Relaxed structures from a DFT study of an O vacancy near the interface of GeO2 on Ge(110)

They can include metastable forms and reference structures, such as a clean host or a free molecule. Learned potentials proposed many of the starting structures, and made any amorphous part.

A periodic cell (Ge254H8O141, charge +2), relaxed in HSE06:
403
Lattice="11.3532 12.0419 0 -11.3532 12.0419 0 -0.2367 0.3268 27.2834" pbc="T T T"
Ge -2.902 6.15 0.719
Ge -8.67 10.126 0.735
Ge -8.605 14.157 0.716
Ge 2.775 14.164 0.718
Ge -2.883 18.191 0.747
Ge 2.622 6.174 0.776
Ge -2.898 10.129 0.842
Ge 2.658 10.088 0.814
Ge 8.395 10.128 0.802
Ge 2.619 18.219 0.76
Ge 1.312 4.093 0.888
Ge -10.04 12.186 0.855
Ge -4.187 12.193 0.918
Ge 1.343 12.189 0.878
Ge 7.087 12.178 0.921
Ge 7.248 16.039 0.879
Ge -4.114 16.06 0.919
Ge 1.323 16.13 0.888
Ge 1.194 8.147 1.04
Ge 7.044 8.126 1.038
Ge -4.294 8.157 1.008
Ge 8.649 14.015 0.97
Ge -2.671 14.05 0.974
Ge 1.217 20.213 1.001
Ge 4.229 6.114 2.73
Ge -7.112 14.181 2.709
Ge 4.258 14.172 2.717
Ge 4.228 18.152 2.712
Ge -1.498 6.119 2.808
Ge -7.2 10.116 2.771
Ge 4.164 10.113 2.817
Ge -5.782 12.127 2.771
Ge 5.587 12.119 2.833
Ge -5.646 16.157 2.85
Ge 5.713 16.157 2.816
Ge -1.465 18.177 2.815
Ge -1.543 22.191 2.835
Ge -0.021 0.052 2.916
Ge -0.025 4.143 2.937
Ge -1.508 10.153 2.872
Ge -0.004 12.11 2.933
Ge -0.001 16.199 2.943
Ge -1.358 2.099 2.964
Ge -5.739 8.129 2.952
Ge -0.123 8.139 3.043
Ge 5.621 8.124 2.994
Ge -1.334 14.161 2.972
Ge -0.103 20.214 3.018
Ge -2.9 6.112 4.845
Ge 2.837 6.11 4.803
Ge -8.54 10.117 4.84
Ge -4.341 12.144 4.791
Ge 7.017 12.138 4.839
Ge -8.542 14.152 4.756
Ge 2.823 14.157 4.761
Ge -2.885 18.161 4.847
Ge 2.843 18.165 4.793
Ge 1.41 4.126 4.897
Ge -4.315 8.123 4.942
Ge 1.395 8.105 4.94
Ge -2.917 10.147 4.862
Ge 2.807 10.109 4.863
Ge 8.442 10.143 4.864
Ge -9.939 12.12 4.879
Ge 1.426 12.126 4.9
Ge -2.894 14.142 4.858
Ge 8.456 14.139 4.868
Ge -4.302 16.16 4.891
Ge 1.427 16.175 4.904
Ge 7.041 16.153 4.874
Ge 1.398 20.159 4.927
Ge 7.045 8.122 4.972
Ge 4.227 6.115 6.848
Ge -7.125 10.121 6.847
Ge -1.463 10.126 6.845
Ge -5.728 12.145 6.812
Ge 5.623 12.141 6.846
Ge -7.151 14.148 6.8
Ge -1.455 14.142 6.848
Ge 4.206 14.147 6.808
Ge 4.231 18.165 6.838
Ge -1.463 22.167 6.847
Ge -1.461 2.099 6.856
Ge -0.043 4.11 6.878
Ge -1.47 6.11 6.862
Ge -0.05 8.109 6.906
Ge 4.226 10.117 6.863
Ge -11.394 12.134 6.86
Ge -0.039 12.134 6.876
Ge -5.719 16.147 6.88
Ge 5.63 16.149 6.87
Ge -0.036 16.155 6.877
Ge -1.461 18.156 6.864
Ge -0.043 20.157 6.902
Ge -5.707 8.12 6.953
Ge 5.641 8.113 6.97
Ge -8.572 10.117 8.836
Ge 2.78 10.11 8.845
Ge -4.282 12.135 8.794
Ge 7.07 12.135 8.821
Ge -8.581 14.142 8.81
Ge -2.864 14.143 8.844
Ge 2.773 14.143 8.815
Ge 2.802 18.162 8.844
Ge 1.366 4.118 8.886
Ge -2.868 6.108 8.898
Ge 2.797 6.11 8.853
Ge 1.366 8.1 8.896
Ge -2.874 10.117 8.852
Ge 8.475 10.115 8.859
Ge -9.99 12.128 8.865
Ge 1.368 12.127 8.888
Ge 8.482 14.145 8.855
Ge -4.285 16.146 8.871
Ge 7.061 16.146 8.863
Ge 1.375 16.167 8.885
Ge -2.864 18.152 8.897
Ge 1.367 20.149 8.895
Ge -4.288 8.108 8.96
Ge 7.063 8.105 8.969
Ge -7.123 10.101 10.811
Ge -1.448 10.09 10.846
Ge 4.242 10.1 10.807
Ge -5.735 12.118 10.756
Ge 5.626 12.119 10.789
Ge -7.142 14.135 10.795
Ge 4.213 14.133 10.797
Ge -1.43 14.176 10.833
Ge -5.731 16.139 10.844
Ge 5.622 16.14 10.842
Ge -1.45 2.125 10.851
Ge -0.043 4.126 10.903
Ge 4.207 6.093 10.874
Ge -0.023 8.097 10.914
Ge -0.066 12.122 10.896
Ge -0.034 16.185 10.901
Ge 4.213 18.144 10.864
Ge -0.028 20.154 10.914
Ge -1.461 22.141 10.855
Ge -0.069 24.167 10.862
Ge -1.498 6.114 10.956
Ge -5.711 8.104 10.984
Ge 5.64 8.092 10.991
Ge -1.496 18.167 10.953
Ge -4.206 12.114 12.649
Ge 7.149 12.115 12.69
Ge -2.927 14.171 12.749
Ge -8.481 10.146 12.829
Ge -2.861 10.072 12.83
Ge 2.9 10.119 12.829
Ge -9.959 12.091 12.819
Ge -8.57 14.104 12.787
Ge 2.781 14.126 12.79
Ge 8.454 14.162 12.814
Ge 1.357 4.062 12.921
Ge 2.813 6.067 12.902
Ge 1.465 8.109 12.878
Ge 8.492 10.071 12.859
Ge 1.438 12.081 12.853
Ge -4.414 16.147 12.903
Ge 1.371 16.136 12.919
Ge 6.945 16.132 12.894
Ge 2.818 18.152 12.889
Ge 1.44 20.173 12.891
Ge -2.98 6.102 12.972
Ge -2.965 18.145 12.977
Ge -4.371 8.14 13.092
Ge 6.986 8.142 13.089
Ge -0.13 12.014 14.738
Ge -5.498 12.28 14.651
Ge 5.84 12.285 14.691
Ge -1.544 14.019 14.744
Ge -1.515 1.916 14.816
Ge -0.018 8.013 14.812
Ge -1.457 9.971 14.826
Ge -7.021 10.373 14.812
Ge 4.322 10.356 14.833
Ge -7.158 14.064 14.777
Ge 4.204 14.089 14.762
Ge -0.036 20.107 14.845
Ge -1.461 22.075 14.849
Ge -0.052 24.043 14.782
Ge -0.165 3.97 14.881
Ge -1.462 6.044 14.912
Ge -0.155 16.031 14.873
Ge -5.88 16.146 14.921
Ge 5.453 16.19 14.89
Ge -1.455 18.115 14.933
Ge 4.155 6.206 14.984
Ge 4.154 18.289 14.969
Ge 5.505 8.24 15.183
Ge -5.833 8.285 15.199
H -2.37 9.925 16.048
O 2.976 10.72 15.979
O -4.31 12.322 16.023
H 9 10.028 16.092
O 6.961 12.383 16.108
O -8.229 13.662 16.141
O 3.111 13.677 16.138
O -4.599 15.872 16.134
O 6.716 15.984 16.119
O -8.111 10.704 16.163
O -10.532 11.929 16.323
O 2.963 18.233 16.29
O 0.822 4.024 16.363
O 3.031 6.206 16.363
O 0.805 8.088 16.391
O 0.827 15.857 16.351
O 0.819 20.177 16.405
O -2.278 6.31 16.479
O 0.728 12.128 16.527
O -2.359 18.336 16.459
Ge -2.907 13.235 16.603
Ge 8.422 13.233 16.671
Ge -8.862 12.155 16.755
Ge 2.568 12.179 16.785
O 6.133 8.166 16.856
O -5.185 8.315 16.865
H 6.22 11.435 17.212
H -5.009 11.499 17.244
Ge 2.023 7.266 17.3
Ge 2.041 19.327 17.282
O -1.964 11.925 17.409
O 5.523 10.86 17.595
O 9.18 12.03 17.742
O -0.256 1.875 17.757
Ge -4.421 15.611 17.848
Ge 6.892 15.709 17.827
Ge 0.223 3.524 17.922
O -5.622 11.049 17.858
O 7.988 14.38 17.923
Ge -0.396 12.353 17.976
O -3.381 14.225 17.962
Ge 0.244 15.607 17.967
Ge -2.219 5.775 18.134
O 2.872 8.56 18.095
Ge -2.245 17.847 18.124
O 2.993 20.541 18.066
Ge 6.079 9.327 18.183
Ge -5.222 9.418 18.247
O -0.463 14.044 18.205
O -1.029 16.664 18.427
O -1.099 4.502 18.454
O -3.794 5.11 18.525
O -8.675 12.287 18.473
O 2.764 12.277 18.491
O -3.75 17.052 18.549
O 1.325 18.356 18.534
O 1.314 6.292 18.557
O -5.904 15.155 18.635
O 5.423 15.21 18.619
Ge 10.369 12.725 18.816
O -3.61 9.285 18.921
O 7.687 9.308 18.856
O 1.502 3.555 19.092
O 1.57 15.648 19.069
O -1.875 7.085 19.239
O -1.917 19.18 19.202
O 0.236 11.448 19.299
O 0.092 23.521 19.382
O 3.8 5.176 19.497
O 3.839 17.307 19.484
Ge 2.059 5.112 19.609
O 5.083 9.002 19.576
O -6.268 9.114 19.613
Ge 2.102 17.214 19.606
Ge 3.38 8.82 19.741
Ge -7.972 8.863 19.725
Ge -9.586 11.673 19.818
Ge 1.893 11.664 19.881
Ge -3.083 8.062 20.03
Ge -3.115 20.164 20.003
Ge -6.555 15.91 20.056
Ge 4.786 15.959 20.055
O 9.857 13.662 20.175
O -4.435 7.053 20.438
O -8.929 10.166 20.359
O 2.522 10.164 20.442
O -4.416 19.079 20.408
O 3.128 7.545 20.878
O 3.141 19.65 20.895
O -7.581 14.924 21.035
O 3.653 15.064 21.008
O -9.49 12.815 21.138
O -5.218 16.385 21.052
O 6.137 16.38 21.058
O 1.494 5.371 21.232
O -3.938 12.678 21.22
O 1.938 12.827 21.155
O 1.502 17.47 21.214
O 7.501 12.76 21.338
O -2.541 8.822 21.519
O -2.607 20.974 21.464
Ge -4.696 17.922 21.647
Ge -4.691 5.87 21.664
O 4.66 12.509 21.669
Ge 8.987 13.609 21.657
O -6.878 12.264 21.83
Ge -8.112 13.529 21.889
Ge 3.329 13.603 21.878
Ge 1.97 6.865 21.975
Ge 1.977 18.958 21.977
O -2.668 3.199 22.105
Ge -5.244 11.861 22.064
O 0.58 7.9 22.161
O -5.04 10.165 22.155
O 6.287 10.375 22.2
O 0.572 19.959 22.192
Ge 6.224 12.12 22.327
O -2.997 15.102 22.414
O -6.011 6.515 22.612
O 5.333 6.515 22.591
Ge -3.141 13.423 22.597
O -3.285 5.712 22.693
O -3.285 17.741 22.684
Ge -3.58 9.381 22.805
Ge 7.711 9.521 22.758
O 10.012 12.992 22.915
O 0.029 10.527 23.035
O -1.557 12.919 23.029
O 0.024 22.575 23.049
Ge -2.735 4.245 23.476
O 2.669 6.458 23.517
O -8.51 13.895 23.539
O 2.856 13.904 23.522
O 2.668 18.525 23.519
Ge 0.277 8.887 23.552
O -4.632 12.771 23.614
Ge -2.804 16.359 23.621
Ge 0.251 20.951 23.58
O -2.808 10.66 23.668
O 8.552 10.727 23.655
O 7.204 8.254 23.82
Ge -1.246 11.397 23.829
Ge 10.099 11.493 23.755
O -4.13 8.205 23.929
O 6.38 12.78 23.934
Ge 5.713 7.389 24.037
Ge -5.641 7.34 24.084
O -1.167 4.503 24.192
O -1.177 16.527 24.19
O -1.183 8.392 24.411
O -6.787 15.87 24.415
O 4.554 15.898 24.369
O -1.2 20.404 24.419
O -6.901 8.471 24.55
O 4.43 8.45 24.575
O 1.594 8.728 24.702
H -6.995 12.724 24.677
O 7.426 15.8 24.657
O 1.57 20.773 24.74
O 1.748 4.239 24.831
Ge -8.318 15.099 24.8
Ge 3.049 15.108 24.774
O 1.733 16.268 24.795
O -3.938 15.885 24.86
Ge 2.042 7.042 25.025
H 3.99 12.287 25.019
Ge 2.029 19.085 25.029
O 0.149 14.153 25.146
O 0.19 2.142 25.182
Ge -5.629 12.358 25.18
Ge 0.06 3.891 25.265
O -5.329 6.167 25.314
O -5.356 10.647 25.343
Ge 5.462 12.196 25.32
Ge 0.067 15.907 25.259
Ge 5.928 16.472 25.265
O -5.323 18.27 25.285
O 10.44 11.657 25.443
Ge -5.491 16.551 25.355
O 0.438 6.391 25.453
O -0.884 11.607 25.499
O 0.437 18.417 25.483
O 5.98 10.533 25.611
Ge -0.904 7.463 25.878
Ge -6.565 9.509 25.921
Ge -0.909 19.496 25.887
Ge 4.747 9.377 26.034
O 3.201 14.343 26.338
Ge -0.513 1.051 26.368
O -2.284 6.578 26.421
O 3.072 6.736 26.388
Ge -0.491 13.085 26.39
O -8.129 14.31 26.35
O -2.281 18.596 26.437
O 3.079 18.778 26.38
O -7.887 10.467 26.528
O 3.368 10.284 26.586
O -5.065 13.12 26.601
H 9.043 10.414 26.847
O 5.948 13.037 26.759
O -2.007 13.89 26.79
O 9.345 13.917 26.796
H -2.257 10.418 26.883
O 5.745 16.071 26.938
O -0.236 4.262 26.955
O -5.692 16.174 27.029
O -0.224 16.25 26.955
O -5.878 8.483 27.119
O -0.392 8.546 27.141
O 5.391 8.317 27.232
O -0.412 20.582 27.154

A periodic cell (Ge254H8O141, charge +1, net moment 1 μB), relaxed in HSE06:
403
Lattice="11.3532 12.0419 0 -11.3532 12.0419 0 -0.2367 0.3268 27.2834" pbc="T T T"
Ge -8.588 14.153 0.703
Ge 2.764 14.159 0.707
Ge -2.875 18.176 0.75
Ge -2.875 6.138 0.75
Ge 2.611 6.179 0.769
Ge -8.696 10.082 0.812
Ge -2.954 10.12 0.801
Ge 2.658 10.082 0.811
Ge 8.396 10.119 0.809
Ge -10.026 12.177 0.847
Ge 1.329 12.181 0.842
Ge 2.615 18.221 0.768
Ge 1.32 4.084 0.888
Ge -4.269 12.166 0.927
Ge 7.082 12.166 0.932
Ge -4.086 16.03 0.853
Ge 7.259 16.04 0.875
Ge 1.317 16.13 0.887
Ge -4.298 8.113 1.044
Ge 7.057 8.109 1.047
Ge -2.7 13.998 0.971
Ge 8.644 14.003 0.971
Ge 1.188 20.19 1.049
Ge 1.186 8.15 1.051
Ge 4.227 6.106 2.716
Ge -7.105 14.164 2.706
Ge 4.248 14.168 2.711
Ge 4.228 18.151 2.718
Ge -1.48 6.108 2.829
Ge -7.191 10.108 2.816
Ge -1.538 10.144 2.837
Ge 4.161 10.109 2.817
Ge -5.77 12.115 2.837
Ge 5.58 12.116 2.842
Ge -5.642 16.146 2.788
Ge 5.711 16.15 2.808
Ge -1.48 18.15 2.829
Ge -1.54 22.186 2.841
Ge -0.013 0.048 2.911
Ge -0.015 4.13 2.94
Ge -0.008 12.088 2.911
Ge -0.014 16.173 2.94
Ge -1.358 2.09 2.965
Ge -5.732 8.12 2.992
Ge 5.618 8.118 2.991
Ge -1.352 14.129 2.965
Ge -0.133 20.186 3.049
Ge -0.133 8.144 3.051
Ge 2.837 6.104 4.796
Ge -4.339 12.134 4.84
Ge 7.014 12.135 4.844
Ge -8.535 14.145 4.754
Ge 2.817 14.147 4.758
Ge 2.836 18.151 4.795
Ge 1.415 4.116 4.902
Ge -2.898 6.104 4.855
Ge 1.394 8.101 4.94
Ge -8.547 10.105 4.862
Ge -2.912 10.141 4.861
Ge 2.807 10.104 4.864
Ge 8.439 10.14 4.865
Ge -9.938 12.116 4.882
Ge 1.417 12.115 4.887
Ge -2.896 14.133 4.864
Ge 8.457 14.134 4.869
Ge -4.316 16.145 4.857
Ge 7.038 16.147 4.87
Ge 1.417 16.161 4.901
Ge -2.9 18.145 4.852
Ge 1.391 20.146 4.941
Ge -4.308 8.117 4.971
Ge 7.042 8.116 4.97
Ge 4.226 6.11 6.842
Ge -1.46 10.119 6.844
Ge -5.731 12.136 6.845
Ge -7.152 14.14 6.804
Ge 4.201 14.141 6.806
Ge 4.227 18.157 6.839
Ge -1.465 22.163 6.848
Ge -1.461 2.096 6.859
Ge -0.038 4.104 6.881
Ge -1.467 6.102 6.867
Ge -0.047 8.103 6.91
Ge -7.129 10.113 6.864
Ge 4.226 10.113 6.864
Ge -11.394 12.13 6.862
Ge -0.04 12.129 6.872
Ge 5.621 12.138 6.851
Ge -1.458 14.138 6.852
Ge -5.721 16.138 6.863
Ge -0.039 16.149 6.879
Ge 5.629 16.142 6.868
Ge -1.469 18.147 6.865
Ge -0.05 20.148 6.911
Ge -5.71 8.112 6.97
Ge 5.64 8.109 6.97
Ge -8.576 10.111 8.845
Ge 2.779 10.109 8.847
Ge -4.282 12.129 8.818
Ge 7.071 12.133 8.825
Ge -8.581 14.136 8.813
Ge -2.868 14.139 8.848
Ge 2.771 14.14 8.815
Ge 2.8 18.158 8.846
Ge 1.368 4.114 8.889
Ge -2.865 6.103 8.902
Ge 2.8 6.106 8.852
Ge 1.368 8.096 8.9
Ge -2.872 10.111 8.855
Ge 8.476 10.113 8.861
Ge -9.992 12.124 8.871
Ge 1.366 12.124 8.886
Ge 8.486 14.141 8.859
Ge -4.29 16.141 8.863
Ge 7.062 16.142 8.863
Ge 1.372 16.163 8.884
Ge -2.868 18.147 8.898
Ge 1.362 20.144 8.903
Ge -4.286 8.101 8.97
Ge 7.062 8.102 8.97
Ge -7.122 10.098 10.813
Ge 4.242 10.102 10.808
Ge -5.734 12.114 10.776
Ge 5.628 12.12 10.792
Ge -7.143 14.131 10.799
Ge 4.212 14.133 10.796
Ge -1.437 14.173 10.839
Ge -5.731 16.135 10.842
Ge 5.621 16.14 10.841
Ge -1.446 2.123 10.855
Ge -0.039 4.125 10.906
Ge 4.209 6.092 10.874
Ge -0.02 8.095 10.918
Ge -1.447 10.087 10.851
Ge -0.066 12.121 10.897
Ge -0.04 16.179 10.897
Ge 4.211 18.143 10.864
Ge -0.03 20.154 10.922
Ge -1.46 22.141 10.858
Ge -0.062 24.164 10.875
Ge -1.496 6.112 10.959
Ge -5.711 8.102 10.989
Ge 5.639 8.093 10.992
Ge -1.498 18.165 10.953
Ge -4.209 12.113 12.673
Ge 7.152 12.119 12.694
Ge -8.455 10.141 12.84
Ge -2.861 10.072 12.837
Ge 2.904 10.124 12.832
Ge -9.947 12.08 12.833
Ge -8.57 14.102 12.789
Ge 2.786 14.127 12.793
Ge -2.928 14.17 12.762
Ge 8.455 14.167 12.816
Ge 1.361 4.064 12.923
Ge 2.819 6.067 12.905
Ge 1.472 8.111 12.88
Ge 8.494 10.075 12.86
Ge 1.438 12.085 12.856
Ge -4.419 16.146 12.907
Ge 1.366 16.131 12.91
Ge 6.943 16.136 12.893
Ge 2.803 18.147 12.88
Ge 1.445 20.181 12.894
Ge -2.979 6.104 12.972
Ge -2.97 18.144 12.972
Ge -4.371 8.138 13.095
Ge 6.987 8.145 13.089
Ge -0.13 12.025 14.743
Ge -5.494 12.284 14.68
Ge 5.852 12.291 14.7
Ge -1.511 1.928 14.815
Ge -0.011 8.024 14.812
Ge -1.454 9.98 14.831
Ge -7.005 10.366 14.84
Ge 4.331 10.363 14.835
Ge -1.544 14.033 14.76
Ge -7.16 14.062 14.78
Ge 4.213 14.093 14.765
Ge -0.038 20.115 14.843
Ge -0.052 24.052 14.791
Ge -0.164 3.983 14.88
Ge -1.459 6.057 14.909
Ge -0.154 16.045 14.865
Ge -5.882 16.144 14.932
Ge 5.452 16.198 14.89
Ge -1.459 18.126 14.921
Ge -1.462 22.083 14.853
Ge 4.159 6.212 14.989
Ge 4.133 18.286 14.953
Ge 5.509 8.244 15.187
Ge -5.839 8.255 15.193
O 2.979 10.727 15.976
H -2.359 9.937 16.059
H 8.996 10.03 16.094
O -8.225 10.692 16.072
O -4.306 12.352 16.051
O 6.978 12.396 16.113
O -8.239 13.655 16.133
O 3.113 13.682 16.136
O -4.603 15.854 16.144
O 6.725 16.011 16.111
O 0.845 15.889 16.335
O 2.962 18.263 16.291
O 0.823 4.057 16.358
O 3.033 6.234 16.363
O 0.811 8.109 16.389
O -10.569 11.975 16.354
O -2.373 18.344 16.44
O 0.791 20.172 16.415
O -2.27 6.339 16.473
O 0.735 12.133 16.531
Ge -2.904 13.262 16.629
Ge -8.883 12.152 16.749
Ge 8.441 13.248 16.679
Ge 2.576 12.183 16.788
O -5.225 8.176 16.868
O 6.12 8.171 16.865
H -5.032 11.425 17.198
H 6.223 11.448 17.212
Ge 2.026 7.289 17.307
Ge 2.036 19.351 17.287
O -1.957 11.949 17.43
O -5.738 10.899 17.619
O 5.516 10.871 17.572
O 9.209 12.051 17.747
O -0.262 1.926 17.758
Ge 6.91 15.739 17.819
Ge 0.231 3.57 17.925
O 7.999 14.405 17.918
Ge -4.436 15.624 17.866
Ge -0.383 12.383 17.975
O -3.383 14.243 17.994
Ge 0.259 15.644 17.95
Ge -2.209 5.823 18.136
O 2.867 8.589 18.103
Ge -2.249 17.868 18.11
O 2.958 20.586 18.072
Ge -5.258 9.344 18.2
Ge 6.068 9.344 18.184
O -0.458 14.079 18.166
O -1.025 16.69 18.4
O -1.088 4.552 18.458
O -3.78 5.141 18.516
O -8.629 12.265 18.456
O 2.774 12.29 18.492
O -3.75 17.071 18.539
O 1.334 18.363 18.534
O 1.316 6.313 18.556
O -5.924 15.185 18.646
O 5.439 15.239 18.609
O -3.632 9.301 18.838
O 7.682 9.342 18.842
Ge 10.404 12.751 18.816
O 1.521 3.59 19.078
O 1.58 15.665 19.059
O -1.866 7.15 19.22
O -1.918 19.213 19.17
O 0.241 11.504 19.32
O 0.145 23.568 19.387
O 3.817 5.242 19.471
O 3.854 17.328 19.474
Ge 2.08 5.142 19.614
O 5.074 9.039 19.581
O -6.265 9.069 19.595
Ge 2.119 17.227 19.607
Ge -7.976 8.882 19.733
Ge 3.372 8.846 19.753
Ge -9.53 11.713 19.838
Ge 1.905 11.7 19.895
Ge -3.079 8.135 20.005
Ge 4.813 15.99 20.05
Ge -3.12 20.189 19.982
Ge -6.567 15.96 20.068
O 9.857 13.671 20.171
O -4.4 7.084 20.414
O -8.902 10.194 20.386
O -4.426 19.103 20.352
O 2.521 10.197 20.453
O 3.108 7.579 20.89
O 3.116 19.652 20.88
O -7.691 15.086 21.041
O 3.681 15.098 21.006
O -5.202 16.408 21.039
O 6.175 16.412 21.034
O -9.417 12.859 21.136
O 1.484 5.403 21.224
O 1.955 12.877 21.154
O 1.507 17.467 21.211
O 7.498 12.807 21.363
O -3.902 12.941 21.354
O -2.616 20.989 21.449
O -2.571 8.965 21.455
Ge -2.297 13.647 21.544
Ge -4.657 5.907 21.643
Ge -4.669 17.952 21.613
O -6.707 12.513 21.709
O 4.667 12.537 21.679
Ge 9.001 13.634 21.66
Ge -8.039 13.608 21.884
Ge 3.348 13.644 21.887
Ge 1.947 6.892 21.985
O -2.474 15.329 21.976
Ge 1.963 18.961 21.976
O -2.618 3.236 22.087
O 0.552 7.91 22.181
O -5.017 10.437 22.151
O 6.289 10.4 22.192
O 0.55 19.951 22.185
Ge 6.228 12.142 22.344
Ge -5.118 12.177 22.331
O -5.996 6.532 22.578
O 5.363 6.562 22.554
O -3.254 17.798 22.629
O -3.258 5.742 22.681
Ge -3.621 9.561 22.736
Ge 7.712 9.539 22.75
O -1.326 13.035 22.886
O 10.026 13.012 22.915
O 0.026 10.54 23.005
O 0.019 22.579 23.025
Ge -2.679 16.319 23.381
Ge -2.71 4.272 23.462
O 2.658 6.476 23.518
O -8.504 13.924 23.533
O 2.879 13.954 23.529
O 2.663 18.53 23.512
Ge 0.247 8.921 23.563
O -2.779 10.763 23.639
O 8.553 10.76 23.629
Ge 0.248 20.958 23.568
Ge -1.232 11.527 23.717
Ge 10.108 11.505 23.743
O -4.138 8.303 23.801
O 7.222 8.29 23.836
Ge -5.594 7.383 24.031
Ge 5.762 7.364 24.034
O -4.972 12.776 23.965
O 6.36 12.783 23.961
O -1.153 4.528 24.202
O -1.162 16.598 24.199
O -1.195 8.391 24.427
O -6.79 15.926 24.35
O 4.563 15.961 24.373
O -1.199 20.432 24.428
O -3.914 15.765 24.494
O -6.895 8.418 24.585
O 4.462 8.402 24.587
O 7.439 15.797 24.619
O 1.582 8.75 24.7
O 1.579 20.787 24.709
O 1.755 4.254 24.833
Ge -8.289 15.131 24.776
Ge 3.067 15.156 24.786
O 1.753 16.313 24.826
Ge 2.039 7.069 25.026
H -7.374 12.263 25.026
H 3.969 12.271 25.036
Ge 2.039 19.105 25.023
O 0.18 2.143 25.177
O -5.213 6.205 25.246
O 0.18 14.209 25.166
Ge -5.363 16.471 25.182
Ge 5.966 16.517 25.237
O -5.212 18.203 25.221
Ge 0.075 3.894 25.264
Ge -5.902 12.178 25.33
Ge 5.442 12.183 25.338
Ge 0.069 15.96 25.256
O -0.875 11.672 25.406
O 10.449 11.654 25.433
O 0.449 6.407 25.493
O 0.446 18.446 25.488
O -5.37 10.519 25.628
O 5.976 10.524 25.62
Ge -0.901 7.478 25.891
Ge -0.904 19.517 25.891
Ge -6.594 9.35 26.041
Ge 4.764 9.343 26.038
Ge -0.499 13.102 26.349
O -8.118 14.365 26.342
O 3.231 14.374 26.341
Ge -0.508 1.047 26.363
O 3.071 6.772 26.395
O 3.071 18.805 26.391
O -2.267 6.578 26.451
O -2.271 18.619 26.451
O 3.383 10.244 26.597
O -7.976 10.252 26.594
H -2.305 10.418 26.846
O -5.433 13.013 26.781
O 5.922 13.02 26.782
O -2.007 13.889 26.8
O 9.342 13.892 26.803
H 9.042 10.418 26.852
O -5.524 16.066 26.857
O 5.774 16.12 26.911
O -0.229 4.245 26.96
O -0.231 16.294 26.957
O -5.943 8.288 27.234
O 5.428 8.277 27.22
O -0.4 8.568 27.157
O -0.401 20.604 27.158
